crystal  case  method  remark  d(Si–H) [Å]  d(Si–I) [Å]  adsorbate–substrate bond distance d(Si–N) [Å]  vertical distance above the highest heavy atom of the adsorbate-free surface [Å]
NH₂/H-terminated Si(100)-(2×1) (one of each per dimer, all NH₂ on the same side of the dimer row)  Si atom (in H2ISi; bonded to 2 H and I, and to N of the surface) of reacted SiH2I2 (split into H2ISi (on N) and I (with no bond to the surface)), adsorption density 0.85 nm⁻²  r2SCAN+rVV10  other products may be lower  1.47  2.45  1.81  1.5